Computed values

compound	symmetry	theory	remark	ω_max(Γ) [cm-1]
BaCa6V4O17	R-3m	r²SCAN	without LO-TO splitting	919
AgSi2BO6	#15	r²SCAN	without LO-TO splitting	1172